Calculated properties

| Formula | Space group | Case | Functional | Remark | Net spin on all the Hf atoms [electrons] | Net spin on all the In atoms [electrons] | Net spin on all the O atoms [electrons] |
|---|---|---|---|---|---|---|---|
| monoclinic hafnium(IV) oxide | P2₁/c | In_Hf, charge +1, spin 1, about C1 symmetry | r2SCAN on HSE06 geometries | a lower, rearranged state exists | -0.07 | 0.00 | 2.08 |